Computed values

Crystal	Space group	Functional	Average interband contribution to Im(ε) in the 800–2500 nm range
tetragonal Al2 Ba1 Ga2	P4/nmm	DFT-r2SCAN	24